Simulation summary

BAl2NP2 (P3m1) was studied in PET-MAD-S 1.6+D3(BJ) (machine-learned potential), where its shear modulus (Hill average) equals 73.64 GPa, its Young's modulus (Hill average) equals 183.7 GPa, its elastic constant C11 equals 210.9 GPa, its elastic constant C12 equals 37.94 GPa, its elastic constant C13 equals 77.82 GPa and its elastic constant C33 equals 319.2 GPa. VRhO3 (R3c) was studied in DFT (r2SCAN), where its largest spin moment on one atom equals 1.800 μB. Within PET-MAD-S 1.6 (machine-learned potential), CdCu3S3Se (Amm2) is found to have a lowest optical phonon at the zone centre (negative if imaginary) of 43.17 cm⁻¹. Zn4Se3Te (P3m1) was studied in SevenNet-l3i5 (machine-learned potential), where its energy of formation equals -0.63 eV/atom.